{"compound": "Ba5 O5 S1 Sr1", "space_group": "Cm", "method": "DFT (PBEsol)", "ΔH_mix relative to Ba5SrO6 (C2/m) and Ba5SrS6 (C2/m) [meV/atom]": 55.50}
{"compound": "Ba5 O2 S4 Sr1", "space_group": "C2/m", "method": "DFT (PBEsol)", "remark": "doubtful: the cell and its end members may not have kept one structure", "ΔH_mix relative to Ba5SrO6 (C2/m) and Ba5SrS6 (C2/m) [meV/atom]": 89.55}